Computed values

Compound & Symmetry & Method & Result \\
\hline
AlIn$_2$KCl$_6$ & #164 & r²SCAN+rVV10 & EFG tensor eigenvalue V$_{zz}$ for Cl 7.84 ×10²¹ V/m²; quadrupole asymmetry parameter for chlorine 0.46; magnitude of the Cl quadrupole coupling constant 15.5 MHz; highest Cl NQR frequency 8.01 MHz \\
InHf$_2$B$_2$ & #65 & DFT-r2SCAN & EFG tensor eigenvalue V$_{zz}$ for Hf 14.2 ×10²¹ V/m²; quadrupole asymmetry parameter for hafnium 0.57; magnitude of the Hf quadrupole coupling constant 1155 MHz; highest Hf NQR frequency 239 MHz; EFG tensor eigenvalue V$_{zz}$ for In -4.59 ×10²¹ V/m²; quadrupole asymmetry parameter for indium 0.52 \\
ordered Sn$_{0.5}$Ge$_{0.5}$P & #46 & DFT-r2SCAN & EFG tensor eigenvalue V$_{zz}$ for Sn -3.22 ×10²¹ V/m²; quadrupole asymmetry parameter for tin 0.19; EFG tensor eigenvalue V$_{zz}$ for Ge -3.46 ×10²¹ V/m²; quadrupole asymmetry parameter for germanium 0.15; magnitude of the Ge quadrupole coupling constant 16.4 MHz; highest Ge NQR frequency 2.72 MHz \\
Tl2HfBr5Cl & I4mm & r²SCAN+rVV10 & EFG tensor eigenvalue V$_{zz}$ for Tl 2.13 ×10²¹ V/m²; quadrupole asymmetry parameter for thallium 0.11; EFG tensor eigenvalue V$_{zz}$ for Hf -7.78 ×10²¹ V/m²; quadrupole asymmetry parameter for hafnium 0.00; magnitude of the Hf quadrupole coupling constant 634 MHz; highest Hf NQR frequency 136 MHz \\